Ce2SbON [Cmme], temperature: 300 by Boltzmann equation in PET-OMat, on a structure that the potential relaxed and DFT didn't -> coherence fraction κC/κL at 300 K (MLIP, BTE) 3 %, MLIP-BTE ratio of four-phonon to total scattering for heat-conducting modes at T = 300 K 11 %, phonon mean free path at 50% cumulative lattice thermal conductivity at 300 K (BTE, machine-learning potential) 15.6 nm
LuLi3P2 [P-3m1, No. 164], temperature: 300 by Boltzmann equation in PET-MAD, on a structure that the potential relaxed and DFT didn't -> coherence fraction κC/κL at 300 K (MLIP, BTE) 7 %, MLIP-BTE ratio of four-phonon to total scattering for heat-conducting modes at T = 300 K 10 %, phonon mean free path at 50% cumulative lattice thermal conductivity at 300 K (BTE, machine-learning potential) 45.6 nm
alpha-UNa2O4, temperature: 300 by Boltzmann equation in PET-OMat, on a structure that the potential relaxed and DFT didn't -> coherence fraction κC/κL at 300 K (MLIP, BTE) 10 %, MLIP-BTE ratio of four-phonon to total scattering for heat-conducting modes at T = 300 K 15 %, phonon mean free path at 50% cumulative lattice thermal conductivity at 300 K (BTE, machine-learning potential) 5.6 nm
CaBr2 [P21/c], temperature: 300 by Boltzmann equation in PET-MAD, on a structure that the potential relaxed and DFT didn't -> coherence fraction κC/κL at 300 K (MLIP, BTE) 21 %, MLIP-BTE ratio of four-phonon to total scattering for heat-conducting modes at T = 300 K 7 %, phonon mean free path at 50% cumulative lattice thermal conductivity at 300 K (BTE, machine-learning potential) 9.7 nm
BeAg2SiO4 [C222, No. 21], temperature: 300 by Boltzmann equation in PET-MAD, on a structure that the potential relaxed and DFT didn't -> coherence fraction κC/κL at 300 K (MLIP, BTE) 2 %, MLIP-BTE ratio of four-phonon to total scattering for heat-conducting modes at T = 300 K 9 %, phonon mean free path at 50% cumulative lattice thermal conductivity at 300 K (BTE, machine-learning potential) 30.5 nm
Sc2BaS4 [P2/m, No. 10], temperature: 300 by Boltzmann equation in PET-MAD, on a structure that the potential relaxed and DFT didn't -> coherence fraction κC/κL at 300 K (MLIP, BTE) 4 %, MLIP-BTE ratio of four-phonon to total scattering for heat-conducting modes at T = 300 K 5 %, phonon mean free path at 50% cumulative lattice thermal conductivity at 300 K (BTE, machine-learning potential) 14.7 nm
BaRbSb [P6_3/mmc, No. 194], temperature: 300 by Boltzmann equation in PET-MAD, on a structure that the potential relaxed and DFT didn't -> coherence fraction κC/κL at 300 K (MLIP, BTE) 9 %, MLIP-BTE ratio of four-phonon to total scattering for heat-conducting modes at T = 300 K 14 %, phonon mean free path at 50% cumulative lattice thermal conductivity at 300 K (BTE, machine-learning potential) 9.5 nm
RbPN2 [I-42d, No. 122], temperature: 300 by Boltzmann equation in PET-MAD, on a structure that the potential relaxed and DFT didn't -> coherence fraction κC/κL at 300 K (MLIP, BTE) 12 %, MLIP-BTE ratio of four-phonon to total scattering for heat-conducting modes at T = 300 K 25 %, phonon mean free path at 50% cumulative lattice thermal conductivity at 300 K (BTE, machine-learning potential) 3.9 nm
NaGaCr2O8 [C2/m], temperature: 300 by Boltzmann equation in PET-OMat, on a structure that the potential relaxed and DFT didn't -> coherence fraction κC/κL at 300 K (MLIP, BTE) 22 %, MLIP-BTE ratio of four-phonon to total scattering for heat-conducting modes at T = 300 K 23 %, phonon mean free path at 50% cumulative lattice thermal conductivity at 300 K (BTE, machine-learning potential) 4.7 nm
UBi2O6 [P-3m1, No. 164], temperature: 300 by Boltzmann equation in PET-OMat, on a structure that the potential relaxed and DFT didn't -> coherence fraction κC/κL at 300 K (MLIP, BTE) 18 %, MLIP-BTE ratio of four-phonon to total scattering for heat-conducting modes at T = 300 K 8 %, phonon mean free path at 50% cumulative lattice thermal conductivity at 300 K (BTE, machine-learning potential) 9.7 nm
TiCu2Cs2Te4 [C222, No. 21], temperature: 300 by Boltzmann equation in PET-MAD, on a structure that the potential relaxed and DFT didn't -> coherence fraction κC/κL at 300 K (MLIP, BTE) 8 %, MLIP-BTE ratio of four-phonon to total scattering for heat-conducting modes at T = 300 K 16 %, phonon mean free path at 50% cumulative lattice thermal conductivity at 300 K (BTE, machine-learning potential) 15.7 nm
Pt2PdS6 [P3m1, No. 156], temperature: 300 by Boltzmann equation in PET-MAD, on a structure that the potential relaxed and DFT didn't -> coherence fraction κC/κL at 300 K (MLIP, BTE) 0.0 %, MLIP-BTE ratio of four-phonon to total scattering for heat-conducting modes at T = 300 K 7 %, phonon mean free path at 50% cumulative lattice thermal conductivity at 300 K (BTE, machine-learning potential) 272.1 nm
Sr2K3As3 [I4cm, No. 108], temperature: 300 by Boltzmann equation in PET-MAD, on a structure that the potential relaxed and DFT didn't -> coherence fraction κC/κL at 300 K (MLIP, BTE) 18 %, MLIP-BTE ratio of four-phonon to total scattering for heat-conducting modes at T = 300 K 9 %, phonon mean free path at 50% cumulative lattice thermal conductivity at 300 K (BTE, machine-learning potential) 15.1 nm
UTm2CaO7 [Cmcm, No. 63], temperature: 300 by Boltzmann equation in PET-OMat, on a structure that the potential relaxed and DFT didn't -> coherence fraction κC/κL at 300 K (MLIP, BTE) 27 %, MLIP-BTE ratio of four-phonon to total scattering for heat-conducting modes at T = 300 K 10 %, phonon mean free path at 50% cumulative lattice thermal conductivity at 300 K (BTE, machine-learning potential) 10.6 nm
AlCoAc2O6 [Fm-3m, No. 225], temperature: 300 by Boltzmann equation in PET-MAD, on a structure that the potential relaxed and DFT didn't -> coherence fraction κC/κL at 300 K (MLIP, BTE) 7 %, MLIP-BTE ratio of four-phonon to total scattering for heat-conducting modes at T = 300 K 6 %, phonon mean free path at 50% cumulative lattice thermal conductivity at 300 K (BTE, machine-learning potential) 15.8 nm
ordered Mg0.5Cd0.5TeO3 [P2_1/c, No. 14], temperature: 300 by Boltzmann equation in PET-MAD, on a structure that the potential relaxed and DFT didn't -> coherence fraction κC/κL at 300 K (MLIP, BTE) 11 %, MLIP-BTE ratio of four-phonon to total scattering for heat-conducting modes at T = 300 K 4 %, phonon mean free path at 50% cumulative lattice thermal conductivity at 300 K (BTE, machine-learning potential) 22.4 nm
LaSeF [P-6m2, No. 187], temperature: 300 by Boltzmann equation in PET-MAD, on a structure that the potential relaxed and DFT didn't -> coherence fraction κC/κL at 300 K (MLIP, BTE) 1 %, MLIP-BTE ratio of four-phonon to total scattering for heat-conducting modes at T = 300 K 13 %, phonon mean free path at 50% cumulative lattice thermal conductivity at 300 K (BTE, machine-learning potential) 23.6 nm
Nd2Ge2O7 [P4_12_12, No. 92], temperature: 300 by Boltzmann equation in PET-OMat, on a structure that the potential relaxed and DFT didn't -> coherence fraction κC/κL at 300 K (MLIP, BTE) 15 %, MLIP-BTE ratio of four-phonon to total scattering for heat-conducting modes at T = 300 K 8 %, phonon mean free path at 50% cumulative lattice thermal conductivity at 300 K (BTE, machine-learning potential) 25.3 nm
ThP2Se6 [P4_2/m, No. 84], temperature: 300 by Boltzmann equation in PET-MAD, on a structure that the potential relaxed and DFT didn't -> coherence fraction κC/κL at 300 K (MLIP, BTE) 6 %, MLIP-BTE ratio of four-phonon to total scattering for heat-conducting modes at T = 300 K 10 %, phonon mean free path at 50% cumulative lattice thermal conductivity at 300 K (BTE, machine-learning potential) 44.2 nm
LuSF [Pnma, No. 62], temperature: 300 by Boltzmann equation in PET-MAD, on a structure that the potential relaxed and DFT didn't -> coherence fraction κC/κL at 300 K (MLIP, BTE) 6 %, MLIP-BTE ratio of four-phonon to total scattering for heat-conducting modes at T = 300 K 5 %, phonon mean free path at 50% cumulative lattice thermal conductivity at 300 K (BTE, machine-learning potential) 24.5 nm
ScRbO2 [Pna2_1, No. 33], temperature: 300 by Boltzmann equation in PET-MAD, on a structure that the potential relaxed and DFT didn't -> coherence fraction κC/κL at 300 K (MLIP, BTE) 34 %, MLIP-BTE ratio of four-phonon to total scattering for heat-conducting modes at T = 300 K 19 %, phonon mean free path at 50% cumulative lattice thermal conductivity at 300 K (BTE, machine-learning potential) 2.6 nm
ScKBr2F2 [P4/mmm, No. 123], temperature: 300 by Boltzmann equation in PET-MAD, on a structure that the potential relaxed and DFT didn't -> coherence fraction κC/κL at 300 K (MLIP, BTE) 7 %, MLIP-BTE ratio of four-phonon to total scattering for heat-conducting modes at T = 300 K 16 %, phonon mean free path at 50% cumulative lattice thermal conductivity at 300 K (BTE, machine-learning potential) 4.8 nm
NbSeCl [P6_3mc, No. 186], temperature: 300 by Boltzmann equation in PET-OMAD, on a structure that the potential relaxed and DFT didn't -> coherence fraction κC/κL at 300 K (MLIP, BTE) 0.0 %, MLIP-BTE ratio of four-phonon to total scattering for heat-conducting modes at T = 300 K 2 %, phonon mean free path at 50% cumulative lattice thermal conductivity at 300 K (BTE, machine-learning potential) 105.7 nm
CaSc2S4 [C2/m], temperature: 300 by Boltzmann equation in PET-MAD, on a structure that the potential relaxed and DFT didn't -> coherence fraction κC/κL at 300 K (MLIP, BTE) 3 %, MLIP-BTE ratio of four-phonon to total scattering for heat-conducting modes at T = 300 K 5 %, phonon mean free path at 50% cumulative lattice thermal conductivity at 300 K (BTE, machine-learning potential) 23.7 nm